Simulation summary

crystal  space group  system  theory  remark  result
ZnO  R3m  neutral Zn vacancy (site 2 of 3), 24-atom cell  r2SCAN+D3(BJ)  -  net magnetic moment of the simulation cell (spin only) 1.918 μ_B; maximum local spin moment 0.385 μ_B
orthorhombic TaNb2Mo3  Pmma, orthorhombic  neutral Ta-on-Mo antisite (site 2 of 3), 24-atom supercell  r2SCAN+SOC  -  density of electronic states g(E) within roughly 0.4 eV on either side of the Fermi level 0.771 states/eV per atom
rhombohedral lanthanum aluminate  R-3c, rhombohedral  Nb at the La position, site fraction 1/8  DFT (r2SCAN)  doubtful: it includes the strain energy of another functional's geometry  ΔE_sub 6.51 eV
HfSn4Se10  P-3m1  -  rVV10  -  c13 17.57 GPa; c33 34.40 GPa; c44 8.67 GPa; Poisson's ratio ν_H in the Hill approximation 0.279
orthorhombic BaIn2S2Se2  Cccm, orthorhombic  P at the S position, site fraction 1/8  HSE03  -  calculated energy gap between occupied and unoccupied states 1.184 eV; net magnetic moment of the simulation cell (spin only) 1 μ_B; maximum local spin moment 0.518 μ_B
orthorhombic ordered In0.5Al0.5P0.5As0.5  I2_12_12_1, orthorhombic  neutral P vacancy defect, 32-atom supercell  DFT (r2SCAN)  doubtful: the moment doesn't fit the electron count, so bands are partly filled on this k-mesh  net magnetic moment of the simulation cell (spin only) 0.778 μ_B; maximum local spin moment 0.066 μ_B
tetragonal Nb2PtNi  I4/mmm, tetragonal  neutral Nb vacancy defect, 36-site supercell, all Δμ = 0 relative to the elemental phases  MS-B86bl  doubtful: it includes the strain energy of another functional's geometry  E_f 2.39 eV
ZrCo2Ni4  I4/mmm  (101) surface, 7.3 Å film  AM05  -  workfunction 4.40 eV